First-principles data

Compound	Space group	Case	Functional	Remark	Result
SnSiGe8C2	Cm, monoclinic	-0.8% (010) biaxial strain	DFT-PBEsol	-	volume 19.3 Å³/atom
VMgAsO6	Cm, monoclinic	+0.75% [001] uniaxial strain	DFT-r2SCAN	doubtful	mh* (harmonic average over directions) 4.106 m0
CoNiO2	C2/m	-	SevenNet-l3i5 (machine-learned potential)	doubtful	volume 9.8 Å³/atom
ZnPbTe2	R-3m, rhombohedral	-	DFT (LDA)	-	bulk elastic modulus 63 GPa
SnCd6SeTe6	Cm	-	DFT-PBE	-	calculated bandgap energy 0.00 eV
PbI2	-	sheet, ε_biax = +1% in plane	PBE0@PBE	-	calculated Eg^dir 4.278 eV
GeSi9	I-4m2	+1.6% uniaxial strain along [100]	optB88-vdW	-	mh* (harmonic average over directions) 0.215 m0
Hf3S4Se2	P3m1	-	PBE+D3(BJ)	-	mh* (harmonic average over directions) 0.304 m0; energy relative to the P-3m1 ordering with 33% unlike pairs -0.094 meV atom⁻¹
MgScGaO4	R3m	+0.8% biaxial strain in the (0001) plane	DFT (LDA)	-	effective mass of electrons 0.41 m0
ordered Hf0.5Zr0.5O2	P-4m2, tetragonal	+1.2% (001) biaxial strain	BLYP	-	total energy per atom referenced to zero strain 5.084 meV atom⁻¹; mean in-plane stress (negative in compression) 5.917 GPa
Li6Mg5Al	P3m1	-	DFT-PBEsol	-	average DOS within approximately ±0.4 eV of the Fermi level 0.347 states/eV per atom
MgGe2SnTe5	P3m1, trigonal	-	rev-vdW-DF2	-	volume 28.5 Å³/atom
ordered Ge0.5Si0.5O2	I4_1md, tetragonal	uniaxially strained by +1% along [110], zero transverse strain	DFT-PBEsol	-	effective mass of electrons 0.33 m0
MnP-type WP	Pnma, orthorhombic	at 6 GPa	DFT-PBEsol	-	average DOS within approximately ±0.2 eV of the Fermi level 0.404 states/eV per atom
Li4PCl	R-3m	-	PET-OMat-S (machine-learned potential)	-	bulk elastic modulus 23 GPa
Sn8PdRu	I-4c2, tetragonal	-	vdW-DF-cx	-	heat of formation -0.18 eV/atom
rutile MnO2	-	-1.5% (001) biaxial strain, out-of-plane dimension fixed	DFT (LDA)	-	magnetic moment per atom 0.00 μB per atom
ordered InAs0.625Sb0.375	Pmm2, orthorhombic	ordered Pmm2 structure with 54% unlike-atom pairs	PET-OMat-S (machine-learned potential)	-	heat of formation -0.17 eV/atom
gahnite (Al2ZnO4)	-	+1.2% (001) biaxial strain	DFT-r2SCAN	-	total energy per atom referenced to zero strain 2.352 meV atom⁻¹; mean in-plane stress (negative in compression) 3.466 GPa
MnCoNiSi	F-43m	-	DFT-r2SCAN	-	magnetic moment per atom 1.47 μB per atom
Nb2CGe	R-3m, rhombohedral	-	SevenNet-0 (machine-learned potential)	-	Hill-averaged shear modulus GH 53.62 GPa; Young's modulus (Voigt–Reuss–Hill average) 146.8 GPa; elastic modulus C11 254.5 GPa; elastic modulus C12 146.4 GPa; elastic modulus C13 154.9 GPa; elastic modulus C33 250.9 GPa
VGaTe4	P2/m, monoclinic	-	r2SCAN+D3(BJ)	doubtful: it includes the strain energy of another functional's geometry	heat of formation -0.24 eV/atom
ordered Zr0.5Hf0.5Se2	P-4m2, tetragonal	-	HSE06@PBE	-	calculated bandgap energy 1.17 eV
ordered Zn0.5Cd0.5Te	P3m1, trigonal	-1.5% [11-20] uniaxial strain	bond-order (force field)	-	total energy per atom referenced to zero strain 0.482 meV atom⁻¹; uniaxial stress (+ tensile, − compressive) -0.476 GPa
BiSc2AlO6	R3	-	DFT-PBE	-	mh* (harmonic average over directions) 3.586 m0
MoHfC2	P4/mmm, tetragonal	-	DFT-PBEsol	-	volume 11.1 Å³/atom
Sb2Se2Te	R-3m	-	PBE+D3(BJ)	-	lowest Γ-point phonon frequency excluding acoustic modes (imaginary reported as negative) 58.12 1/cm
Al3InP2As2	Pm, monoclinic	+2.4% (001) biaxial strain	DFT (LDA)	-	effective mass of electrons 0.11 m0
SnHfSrBaO6	Pmmm, orthorhombic	-0.8% [010] uniaxial strain	HSE06@PBE	-	calculated Eg^dir 5.438 eV
Sc2SeTe2	-	sheet	AM05	doubtful	electron affinity (EA) 4.67 eV
ZrTi3O8	C222	-	GFN1-xTB (tight binding)	doubtful	mh* (harmonic average over directions) 3.548 m0
Zr3HfC2Ge2	Cmm2, orthorhombic	-	DFT-r2SCAN	-	average DOS within approximately ±0.2 eV of the Fermi level 0.758 states/eV per atom